Task: estimate the r2SCAN on r2SCAN+rVV10 geometries result for a freestanding (101)-oriented Hf₀.₅Zr₀.₅O₂ thin film 8 cation layers thick, cut from the ferroelectric orthorhombic Pca2_1 phase (c as the polar axis, Hf layers alternating with Zr layers, each surface carrying 1 adsorbed HF per 37 Å²) (remark: not checked against measurements; includes the effect of the field from its faces' net charge; it may have no barrier to the lower form; only metastable).
Answer: slab energy in excess of the bulk crystal and free HF at 0 K, divided by the total area of both surfaces 0.682 J m⁻² and E − E_ref (ref.: bulk monoclinic P21/c with isolated HF at 0 K) 250.5 meV per cation

Task: estimate the one-shot HSE06 on r2SCAN+rVV10 orbitals and geometries result for a vacuum-separated HfO₂ (001) slab containing 4 cation planes and constructed from the tetragonal structure (space group P42/nmc) (indexed using lattice constants 3.6 × 3.6 × 5.2 Å, uncoated, variable-cell relaxation in plane, as-cut area basis) (remark: not checked against measurements; the film left that phase as it relaxed, and what it became depends on the search).
Answer: slab energy in excess of the bulk crystal divided by the total area of both surfaces 0.655 J m⁻² and total energy relative to the bulk m-phase (P21/c) 415.2 meV per cation

Task: estimate the one-shot HSE06 on r2SCAN+rVV10 orbitals and geometries result for a (110)-cut slab of B1-GaN (Fm-3m) with 10 cationic layers and vacuum on both sides (3 adsorbed H₂O per face in a 2×2 cell (50 Å²)) (remark: not checked against measurements; the film's outer layers changed phase).
Answer: slab energy in excess of the bulk crystal and free H₂O at 0 K, divided by the total area of both surfaces -1.435 J m⁻² and energy relative to bulk wurtzite (P63mc) and isolated H₂O at 0 K 746.4 meV per cation

Task: estimate the r2SCAN+rVV10 result for a freestanding (100)-oriented nonpolar Pbcn ZrO₂ thin film with a thickness of 6 cation layers (indexed using lattice constants 5.0 × 5.6 × 5.2 Å, uncoated, variable-cell relaxation in plane, as-cut area basis) (remark: not checked against measurements; the Pbcn crystal isn't quite a minimum; the film left that phase as it relaxed, and what it became depends on the search).
Answer: slab energy in excess of the bulk crystal divided by the total area of both surfaces 1.382 J m⁻², total energy relative to the bulk m-phase (P21/c) 560.7 meV per cation and size of the vacuum-level shift from one face to the other 0.00 eV